According to HSE06, a vacancy of In next to interstitial H in bixbyite In2O3 (Ia-3) has a net spin moment (charge -2) of 0 μB. According to HSE06, the gallium–gallium complex (Ga_Si–Ga_Si) in alpha-quartz SiO2 (P3221, trigonal) (remark: the host may rearrange around Ga_Si–Ga_Si(+1)) has a net spin moment (charge +1) of 1 μB. According to HSE06, Al on Zn's site next to Cl on Te's site in ZnTe (F-43m) (remark: the host may rearrange around Al_Zn–Cl_Te(0); Al_Zn–Cl_Te can rearrange into a lower defect) has a net spin moment (charge 0) of 0 μB. At the HSE06 level, the vacancy–tantalum complex (Va_Sn–Ta_Sn) in cassiterite (SnO2) (remark: the host may rearrange around Ta_Sn–v_Sn(0); Ta_Sn–v_Sn can rearrange into a lower defect) shows a net spin moment (charge 0) of 1 μB. According to HSE06, the scandium–nitrogen complex (Sc_Hf–N_O) in monoclinic HfO2 (P21/c, monoclinic) has a net spin moment (charge +1) of 1 μB and a net spin moment (charge -2) of 0 μB. At the HSE06 level, the silicon–lanthanum complex (Si_Hf–La_Hf) in hafnon (HfSiO4) (remark: the host may rearrange around La_Hf–Si_Hf(+1)) shows a net spin moment (charge +1) of 2 μB. According to HSE06, the manganese–arsenic complex (Mn_Ga–As_N) in hexagonal GaN has a net spin moment (charge +2) of 2 μB, a net spin moment (charge +1) of 3 μB, a net spin moment (charge 0) of 4 μB and a net spin moment (charge -1) of 5 μB. According to HSE06, the vacancy–antimony complex (Va_Ge–Sb_Ge) in diamond-cubic Ge (Fd-3m, cubic) (remark: another spin is within 0.1 eV) has a net spin moment (charge -1) of 2 μB. According to HSE06, the sulfur–carbon complex (S_C–C_Si) in 4H-SiC (P63mc, hexagonal) (remark: C_Si–S_C can rearrange into a lower defect) has a net spin moment (charge +1) of 1 μB and a net spin moment (charge 0) of 0 μB. According to HSE06, substitutional zinc on the aluminum site (Zn_Al) in α-Al2O3 has a net spin moment (charge +1) of 2 μB, a net spin moment (charge 0) of 1 μB and a net spin moment (charge -1) of 0 μB. At the HSE06 level, the magnesium–magnesium complex (Mg_Si–Mg_Si) in β-Si3N4 shows a net spin moment (charge -2) of 0 μB and a net spin moment (charge -3) of 1 μB. At the HSE06 level, the hydrogen–vacancy complex (H_i–Va_N) in h-BN shows a net spin moment (charge +2) of 0 μB, a net spin moment (charge 0) of 0 μB and a net spin moment (charge -1) of 1 μB. According to HSE06, the zinc–tellurium complex (Zn_Ga–Te_As) in CuAu-I ordered In0.5Ga0.5As (P-4m2, tetragonal) (ordered arrangement of the alloy atoms) has a net spin moment (charge 0) of 0 μB. According to HSE06, the yttrium–nitrogen complex (Y_Ge–N_O) in quartz-type GeO2 (remark: N_O–Y_Ge can rearrange into a lower defect; the host may rearrange around N_O–Y_Ge(+1)) has a net spin moment (charge +1) of 1 μB. At the HSE06 level, the germanium–aluminum complex (Ge_C–Al_C) in cubic diamond (C) shows a net spin moment (charge +1) of 0 μB, a net spin moment (charge 0) of 1 μB and a net spin moment (charge -1) of 0 μB. According to HSE06, the zinc–copper complex (Zn_i–Cu_Zn) in wurtzite ZnO (P63mc, hexagonal) has a net spin moment (charge +1) of 0 μB.